MACE-MPA-0 (machine-learned potential) run on Al4As3Sb (R3m), same cell size and shape as Ga4As3Sb finished: lowest zone-center optical phonon frequency (negative if imaginary) = 49.88 cm^-1